DFT results

Calculations on a neutral Ga atom interacting with a neutral Tl atom in vacuum (lowest-lying state found, classical elastic scattering, repulsive part of the interaction, vs. relative kinetic energy) with scalar-relativistic PBE0 (remark: not checked against measurements) yield a momentum-transfer cross section (at 100 eV) of 4.84 Å², a momentum-transfer cross section (at 300 eV) of 3.15 Å², a momentum-transfer cross section (at 1000 eV) of 1.77 Å² and a momentum-transfer cross section (at 3000 eV) of 0.981 Å².

With scalar-relativistic MP2, we obtain for a neutral Fe atom interacting with a neutral Pt atom in vacuum (lowest-lying state found, classical elastic scattering, repulsive part of the interaction, vs. relative kinetic energy) (remark: not checked against measurements; less sure, as one determinant describes the pair poorly; far from CCSD(T), as second order isn't enough) a momentum-transfer cross section (at 100 eV) of 4.11 Å².

With scalar-relativistic MP2, we obtain for a neutral S atom interacting with a neutral Pd atom in vacuum (lowest-lying state found, classical elastic scattering, repulsive part of the interaction, vs. relative kinetic energy) (remark: not checked against measurements) a momentum-transfer cross section (at 100 eV) of 3.65 Å², a momentum-transfer cross section (at 300 eV) of 2.33 Å², a momentum-transfer cross section (at 1000 eV) of 1.23 Å² and a momentum-transfer cross section (at 3000 eV) of 0.597 Å².

Calculations on a neutral Cl atom interacting with a neutral Ca atom in vacuum (lowest-lying state found, classical elastic scattering, repulsive part of the interaction, vs. relative kinetic energy) with scalar-relativistic MP2 (remark: not checked against measurements; less sure, as one determinant describes the pair poorly) yield a momentum-transfer cross section (at 1000 eV) of 0.901 Å² and a momentum-transfer cross section (at 3000 eV) of 0.391 Å².